Calculated properties

Crystal	Symmetry	System	Theory	Formation energy [eV per atom]
trigonal Re7CN2	P3m1	-	DFT (r2SCAN)	-0.08
Ta17Sb3Se4	Cmm2	-	DFT (r2SCAN)	-0.23
monoclinic Na8As2S	C2/m	-	r²SCAN+rVV10	-0.71
Cd2SnGeN4	I-4	-	r²SCAN+rVV10	-0.04
trigonal Zn2SI2	P-3m1	-	r²SCAN+rVV10	-0.54
tetragonal LaCoN	P42/mmc	-	DFT (r2SCAN)	-0.85
triclinic Zn8P2SeS3Br2	P1	-	hybrid DFT (HSE06)	-0.75
orthorhombic ordered GaSe0.5S0.5	Pmn21	-	r²SCAN+rVV10	-0.64
La4Sc4AsSe10Br	P1	-	DFT (r2SCAN)	-2.10
tetragonal Ti2Fe4AlSb	P4/mmm	-	DFT (r2SCAN)	-0.23
trigonal Pt2Ga3	P-3m1	spin polarization neglected	DFT (r2SCAN)	-0.64
rhombohedral CsScZr3N5	R3m	-	r²SCAN+rVV10	-1.75